PBEsol on r²SCAN+rVV10 geometries predicts that a free-standing (111) film of 10 cation layers cut from polar orthorhombic (Pca21) ZrO2 (polar axis c, bare) (remark: not checked against measurements) has a parent bulk phase energy with the monoclinic (P21/c) bulk set to zero of 52.3 meV per cation and a vacuum level offset ΔE_vac (positive polar face minus negative polar face) of -2.98 eV.
PBEsol on r²SCAN+rVV10 geometries gives a free-standing (111) slab of polar orthorhombic (Pca21) Hf0.5Zr0.5O2 with 2 cation layers (polar axis c, Hf and Zr in alternate planes, bare) (remark: not checked against measurements) a parent bulk phase energy with the monoclinic (P21/c) bulk set to zero of 55.2 meV per cation and a vacuum level offset ΔE_vac (positive polar face minus negative polar face) of -0.70 eV.
one-shot HSE06 on r²SCAN+rVV10 orbitals and geometries predicts that a free-standing (001) film of 5 cation layers cut from tetragonal (P42/nmc) HfO2 (indexed on a 3.6 × 3.6 × 5.2 Å cell, bare) (remark: not checked against measurements) has a parent bulk phase energy with the monoclinic (P21/c) bulk set to zero of 155.5 meV per cation.